Computed values

La2CoAgGa (P4/mmm) by r2SCAN -> net magnetic moment μ 0.00 μ_B/atom
C12H10Cl2N4Zn (C2/c) by r2SCAN+rVV10 -> electron effective mass m* 5.60 m₀